DFT results

With DFT-r2SCAN, we obtain for CaZrPbO₅ [P1̄, #2] a cell length a of 5.524 Å, a b of 6.346 Å, a c of 7.617 Å, a ρ_calc of 6.134 g/cm³ and an average nearest-neighbor distance of 2.113 Å.
Calculations on theta-MnN [I4/mmm] with MACE-MPA-0 (machine-learned potential) yield a volume per atom of 9.1 Å3/atom.